First-principles data

C14H16Cl2PtS2 (P-1, No. 2); r2SCAN+rVV10; hole effective mass at 3° from the a axis: 21 mₑ
Ag1 N2 O6 Rb1 (P21/c, No. 14); r²SCAN; hole effective mass along b: 5.5 mₑ; mh* along a: 10 mₑ
ordered TiI0.5BrCl0.5 (Pmn21, No. 31); r2SCAN+U+rVV10; mh* along a: 5.1 mₑ; hole effective mass along b: 7.7 mₑ
Nd2V2O4(SeO3)4·H2O (C2/c); r²SCAN; hole effective mass along b: 8.0 mₑ; m*h,∥c: 8.1 mₑ
Mg2 O3 Zn1 (Cmc21, No. 36); r²SCAN; m*h,∥c: 2.1 mₑ; hole effective mass along b: 5.4 mₑ; mh* along a: 8.2 mₑ
Ba2 Mn1 Se2 Te1 (Pnma, No. 62); r2SCAN+rVV10; m*h,∥c: 0.60 mₑ; mh* along a: 1.4 mₑ; hole effective mass along b: 2.3 mₑ
Br5 Cl1 Cs2 U1 (I4mm, No. 107); r2SCAN+U; hole effective mass in the ab plane: 8.3 mₑ; m*h,∥c: 9.6 mₑ
Cr1 F8 Ga1 Na2 (Cmmm, No. 65); r2SCAN+U; mh* along a: 31 mₑ
LaLu3S6 (P21/m); r²SCAN; hole mass along an axis tilted 4° from [10−1]: 0.32 mₑ; hole effective mass along b: 1.1 mₑ; hole mass along an axis tilted 6° from [101]: 1.6 mₑ
Ba4Ta2O9 (C2/c); r²SCAN; hole effective mass mh* at 2° from the (100) normal: 2.3 mₑ; hole effective mass along b: 3.0 mₑ; hole eff. mass (2° from c): 12 mₑ
MnV(PO4)2F2 (P-1); r2SCAN+U; hole effective mass along b: 2.0 mₑ; hole effective mass mh* at 6° from the (100) normal: 15 mₑ; hole eff. mass (12° from ab-plane normal): 39 mₑ
Bi2 S5 Tl4 (Pnma, No. 62); r2SCAN+rVV10; hole effective mass along b: 0.40 mₑ; mh* along a: 0.51 mₑ; m*h,∥c: 1.2 mₑ
MgZnMnO4 (Imma); r2SCAN+U; mh* along a: 0.83 mₑ; m*h,∥c: 14 mₑ; hole effective mass along b: 44 mₑ
Nd2Co(SO4)2(TeO3)2 (P-1); r2SCAN+U; mh* along a: 5.6 mₑ; hole mass along an axis tilted 14° from [01−1]: 31 mₑ
Ca3 Fe2 Mo2 O12 (P1, No. 1); r2SCAN+U; hole mass along an axis tilted 10° from [1−10]: 4.8 mₑ; hole eff. mass (9° from ab-plane normal): 8.7 mₑ; hole mass along an axis tilted 6° from [110]: 17 mₑ
Bi3RuO7 (C2221); r²SCAN; m*h,∥c: 0.95 mₑ; hole effective mass along b: 3.0 mₑ; mh* along a: 3.9 mₑ